Computed values

Task: estimate the transition-state theory on ωB97M-V//r2SCAN+rVV10 with a CCSD(T) cluster correction result for the reaction O-Si(nPr)(OMe)2* + H2O → O-Si(nPr)(OH)(OMe)* + MeOH (co-reactant's ligand exchange; following O-H* + Si(nPr)(OMe)3 → O-Si(nPr)(OMe)2* + MeOH; the grafted Si is bonded to one O of the surface) on amorphous SiO2 with 4.1 OH per nm² (1.45 nm² cell) (remark: r2SCAN+rVV10 missed its lab check on barriers; one patch of a glass that a learned potential made).
Answer: log10 of the reaction rate per free site in s⁻¹ from the gas at 1 Torr and 100 °C -9.4, log10 of the reaction rate per free site in s⁻¹ from the gas at 1 Torr and 200 °C -7.2, log10 of the reaction rate per free site in s⁻¹ from the gas at 1 Torr and 300 °C -5.7, log10 of the reaction rate per free site in s⁻¹ from the gas at 1 Torr and 400 °C -4.7, log10[k(100 °C)/s⁻¹], starting from the adsorbed state -2.3 and log10[k(200 °C)/s⁻¹], starting from the adsorbed state 0.6

Task: estimate the transition-state theory on rev-vdW-DF2//r2SCAN+rVV10 result for the reaction Ge2H6(g) → Ge2H5* + H* (dissociative adsorption) at neighbouring atoms of two dimers in one row (bare Ge and bare Ge) on unpassivated, adsorbate-free Si(001) surface, 2×1 (2.36 nm² surface cell) (remark: r2SCAN+rVV10 missed its lab check on barriers).
Answer: log10 of the reaction rate per free site in s⁻¹ from the gas at 1 Torr and 400 °C 2.6, log10 of the reaction rate per free site in s⁻¹ from the gas at 1 Torr and 600 °C 2.2, log10 of the reaction rate per free site in s⁻¹ from the gas at 1 Torr and 800 °C 2.0, log10 of the reaction rate per free site in s⁻¹ from the gas at 1 Torr and 1000 °C 1.9, log10[k(400 °C)/s⁻¹], starting from the adsorbed state 9.6 and log10[k(600 °C)/s⁻¹], starting from the adsorbed state 10.0

Task: estimate the transition-state theory on HSE06-D3(BJ)//r2SCAN+rVV10 with a CCSD(T) cluster correction result for the etch step (*Si)3Si(CH3) + HF(g) → (*Si)2SiF(CH3) + *SiH (HF breaking the Si-Si back bond) on CH$_3$-Si(111) (every atop Si site bearing one CH$_3$) (1.15 nm² surface cell) (remark: r2SCAN+rVV10 missed its lab check on barriers; a lower path may exist).
Answer: log10 of the reaction rate per free site in s⁻¹ from the gas phase at 1 Torr and 25 °C -39.6, log10 of the reaction rate per free site in s⁻¹ from the gas phase at 1 Torr and 250 °C -21.4 and log10 of the reaction rate per free site in s⁻¹ from the gas phase at 1 Torr and 600 °C -11.6

Q: What does transition-state theory on r2SCAN+rVV10 give for the etch step (*N)3SiF + H2O(g) → (*N)2SiF(OH) + *NH (H2O breaking the Si-N back bond) on a-Si$_3$N$_4$ slab carrying 4.3 F and 4.3 NH per nm² of surface (1.16 nm² slab cell, reaction at the Si with starting bonds of 1.58 Å to F and 1.73, 1.77 and 1.80 Å to N, of which the 1.80 Å one is cleaved) (remark: this method missed its lab check on barriers; a higher saddle may lie on the way; its edge-sharing tetrahedra may be unusually reactive; one patch of a glass that a learned potential made; one site of one small amorphous model; the surface is metastable, as it has a lower form)?
A: The log10 of the reaction rate per free site in s⁻¹ from the gas phase at 1 Torr and 25 °C is -2.8, the log10 of the reaction rate per free site in s⁻¹ from the gas phase at 1 Torr and 250 °C is -1.1, the log10 of the reaction rate per free site in s⁻¹ from the gas phase at 1 Torr and 600 °C is -0.1, the log base 10 of the per-second reaction rate constant of the adsorbed species at 25 °C is -2.1, the log base 10 of the per-second reaction rate constant of the adsorbed species at 250 °C is 3.7 and the log base 10 of the per-second reaction rate constant of the adsorbed species at 600 °C is 6.8.

Q: What does transition-state theory on HSE06-D3(BJ)//r2SCAN+rVV10 give for the reaction Ge-H* + WF6 → Ge-WF5* + HF (ligand exchange on a hydrogen-ended surface) on H-covered Ge(100)-(2×1) at 1 ML (one H per dimer atom) (1.28 nm² surface cell) (remark: not checked against measurements)?
A: The log10 of the reaction rate per free site in s⁻¹ from the gas at 1 Torr and 100 °C is -15.3, the log10 of the reaction rate per free site in s⁻¹ from the gas at 1 Torr and 200 °C is -11.7, the log10 of the reaction rate per free site in s⁻¹ from the gas at 1 Torr and 300 °C is -9.4, the log10 of the reaction rate per free site in s⁻¹ from the gas at 1 Torr and 400 °C is -7.7, the log10[k(100 °C)/s⁻¹], starting from the adsorbed state is -9.6 and the log10[k(200 °C)/s⁻¹], starting from the adsorbed state is -5.1.